Al3Sc6In2GaN12 (P-1, No. 2) / rev-vdW-DF2 / formation energy -1.35 eV/atom
A15 Mo3Pt (Pm-3n, No. 223) / HSE06 / formation energy -0.07 eV/atom